First-principles data

GeSiN2O (space group Cm), (010) surface, 7.5 Å film; DFT-PBEsol; ionization potential: 6.49 eV
(11-20)-oriented NiAs-type NiTe surface, 7.9 Å film; DFT-PBE; density of states within about 0.4 eV of the Fermi level: 0.687 states/eV per atom
tetragonal SrAl4 (space group No. 139), lanthanum substituting for strontium, 1 in 5; PW91 (remark: doubtful: it includes the strain energy of another functional's geometry); substitution energy: -0.50 eV
cubic RbAu (space group No. 221), neutral native rubidium interstitial, 32-atom cell, Rb-rich; PET-MAD-S 1.6+D3(BJ) (machine-learned potential); formation energy: 0.84 eV
rhombohedral ZnSiN2 (space group No. 166); DFT-PBEsol (remark: doubtful); formation energy: -0.47 eV per atom
tetragonal Bi2NbVO8 (space group No. 119); DFT-PBEsol; volume: 14.8 Å³ per atom
monoclinic W3S3TeSe2 (space group No. 8), freestanding sheet, 2 layers; rev-vdW-DF2 (remark: doubtful); ionization potential: 6.00 eV
(11-20)-oriented tr3-CaSi2 surface, 7.6 Å film; vdW-DF; density of states within about 0.2 eV of the Fermi level: 0.675 states/eV per atom
orthorhombic ordered Sn0.5Ge0.5Se (space group No. 26); rev-vdW-DF2; formation energy: -0.36 eV per atom
tetragonal NaPb2LaTi4O12 (space group No. 111); DFT-HSE06; calculated band gap: 2.93 eV
orthorhombic BaSnGe2 (space group No. 63); DFT-PBE; density of states within about 0.4 eV of the Fermi level: 0.349 states/eV per atom
trigonal La3Al2GaO9 (space group No. 164), neutral lanthanum vacancy (site 1 of 2), 45-atom cell, from the pure elements; SevenNet-l3i5 (machine-learned potential); formation energy: 10.93 eV